Compound & Symmetry & System & Method & Remark & Result & expt. \\
\hline
MnFeGe$_2$ & P6/mmm & - & PET-OMat-S (machine-learned potential) & - & heat of formation -0.2 eV per atom & - \\
SnGe & P63mc & - & PET-OMAD-S (machine-learned potential) & - & heat of formation 0.0 eV per atom & - \\
TiMnO$_4$ & Pmn2$_1$ & - & PBEsol & not the ground state; doubtful & electron band mass 3.56 m_0 & - \\
Zn2SeTe & P-4m2 & - & HSEsol & - & theoretical minimum direct band gap 1.887 eV & ZnSe0.5Te0.5 (alloy, F-43m): band gap 2.12 eV \\
CdZnS$_2$ & P3m1 & - & PBEsol & - & lowest Γ-point phonon frequency excluding acoustic modes (imaginary reported as negative) 52.07 cm-1 & - \\
Ti$_2$WMoSi$_4$ & Pm & - & PET-MAD-S 1.6 (machine-learned potential) & doubtful: it relaxed to a cell whose proportions differ from the given one's by over 8% & lowest Γ-point phonon frequency excluding acoustic modes (imaginary reported as negative) 148.8 cm-1 & - \\
Hf$_3$TiCN$_3$ & P4mm & (110) plane strained biaxially by -1% & rev-vdW-DF2 & - & mean density of states in a window of roughly ±0.2 eV centred on E$_F$ 0.307 states/eV per atom & - \\
zinc blende YN & - & - & PBE & - & ρ 4.653 g/cc; ⟨d$_{NN}$⟩ 2.285 Å; lattice parameter a 5.276 Å; shortest Y–X distance (X any atom) 2.285 Å & YN (Fm-3m): density 5.89 g/cm³ (X-ray density) \\
Sc$_2$InGaS$_6$ & Cm & - & PBE & - & theoretical minimum direct band gap 1.730 eV & - \\
PtCu & P-6m2 & - & PW91 & - & mean density of states in a window of roughly ±0.2 eV centred on E$_F$ 0.433 states/eV per atom; ⟨v$_F$⟩ 7.470 10⁵ m/s & - \\
RbAlO$_2$ & Fd-3m & (111) plane strained biaxially by +1.6% & PBE & - & total energy per atom referenced to zero strain 5.237 meV per atom; mean in-plane stress (negative in compression) 3.232 GPa & - \\
tetragonal SrWO$_4$ & - & at 2.5 GPa & r2SCAN & - & theoretical minimum direct band gap 4.864 eV & - \\